{"compound": "In2AlGa3N6", "space_group": "Cm", "method": "PET-OMAD-S (machine-learned potential)", "formation energy from the elements [eV per atom]": -0.52}
{"compound": "HfO2", "system": "(001) surface slab, with a thickness of about 8 Å", "method": "DFT-PBE", "E_vac − E_VBM [eV]": 7.26}
{"compound": "rutile O2V(100)", "space_group": "P42/mnm, tetragonal", "system": "6.8-Å-thick slab", "method": "DFT-PBEsol", "mean density of states in a window of roughly ±0.2 eV centred on E_F [states/eV per atom]": 0.429, "spin polarisation of the electronic states near the Fermi level [%]": 76.69, "maximum atom-resolved spin moment [μ_B]": 1.057}
{"compound": "InN4ScY2(110)", "space_group": "P4mm, tetragonal", "system": "4.7-Å-thick slab", "method": "DFT-PBEsol", "E_vac − E_VBM [eV]": 3.40}